First-principles data

Crystal, Symmetry, Theory, Remark, Result
lacunar spinel AlV4S8, "F-43m, cubic", r2SCAN+rVV10, -, V spin moment 1.15 μB
calcite-type iron borate, "R-3c, rhombohedral", DFT-HSE06, in its own antiferromagnetic order, net spin moment 0.00 Bohr magnetons per atom
Rb3Nb2AsSe11, "Cc, monoclinic", r2SCAN0, -, formation enthalpy -0.93 eV atom⁻¹
rutile cobalt(II) fluoride, -, DFT-HSE06, -, computed band-gap energy 5.03 eV